Calculated properties

r2SCAN+rVV10 predicts that an isolated HfO2(111) slab of 5 cation planes constructed from the rhombohedral R3 phase (indexed on a 5.1 × 5.1 × 5.1 Å cell, with 4 H2O taken up on each face per 44 Å² cell, faces named by its polarization as cut) (remark: not checked against measurements; the film left that phase as it relaxed, and what it became depends on the search) has an average bond length of 2-fold coordinated O at the negative polar surface of 2.04 Å, a mean Bader charge on O atoms coordinated to 2 cations on the negatively poled surface of -1.32 e, an average bond length of 3-fold coordinated O at the negative polar surface of 2.10 Å, a mean Bader charge on O atoms coordinated to 3 cations on the negatively poled surface of -1.32 e, an average bond length of 4-fold coordinated O at the negative polar surface of 2.20 Å and a mean Bader charge on O atoms coordinated to 4 cations on the negatively poled surface of -1.35 e.